Formula & Symmetry & System & Method & Static k value \\
\hline
Ag$_{2}$F$_{6}$RbRh & R$\bar{3}$ & ε$_{biax}$ = +1.6% in the (11$\bar{2}$0) plane & DFT (PBEsol) & 6.8 \\
Sr₂AgO₂Br & R-3m & - & DFT (PBEsol) & 7.7 \\